1. 3C-SiC [F-43m], Ga on C's site, charge +2, 3 unpaired electrons: HSE06 (partly with r2SCAN force constants) + T-matrix (remark: not checked against measurements; the defect's scattering is probably a little low; a weak resonance can come from the cell's size; leaves out scattering by the defect's spin or reorientation; from a small supercell, whose images affect the defect strongly) resonant phonon-scattering frequency 4.1 THz
2. C (carbon) [Fd-3m], substitutional Ce (Ce(C)), charge-neutral: HSE06 (partly with r2SCAN force constants) + T-matrix (remark: not checked against measurements; from a small supercell, whose images affect the defect strongly) resonant phonon-scattering frequency 4.1 THz
3. α-Al2O3 [R-3c], Sc on Al's site, neutral: r2SCAN + T-matrix (remark: not checked against measurements) resonant phonon-scattering frequency 6.1 THz
4. zinc-blende indium phosphide [F-43m], Te at the P position (Te(P)), net charge +1 e: PBEsol (partly with r2SCAN force constants) + T-matrix (remark: not checked against measurements; the defect's scattering is probably a little low; a weak resonance can come from the cell's size) resonant phonon-scattering frequency 1.4 THz
5. cubic boron phosphide, Zr at the B position (Zr(B)), q = +1, Zr displaced from the lattice site after relaxation: r2SCAN + T-matrix (remark: not checked against measurements) resonant phonon-scattering frequency 4.1 THz
6. zinc-blende ZnSe [F-43m], B on Zn's site, charge +1: r2SCAN + T-matrix (remark: not checked against measurements; the defect's scattering is probably a little low; a weak resonance can come from the cell's size) resonant phonon-scattering frequency 3.1 THz
7. 2H-aluminum nitride, Pt at the Al position (Pt(Al)), charge state 0, 3 unpaired spins: r2SCAN + T-matrix (remark: not checked against measurements; leaves out scattering by the defect's spin or reorientation) resonant phonon-scattering frequency 2.3 THz
8. β-silicon nitride [P63/m], Ge at the Si position (Ge(Si)), q = -2, Ge displaced from the lattice site on relaxation, similar to a vacancy–interstitial complex: PBEsol (partly with r2SCAN force constants) + T-matrix (remark: not checked against measurements; the defect's scattering is probably a little low; a weak resonance can come from the cell's size; this method makes the pure crystal's conductivity far too high) resonant phonon-scattering frequency 3.8 THz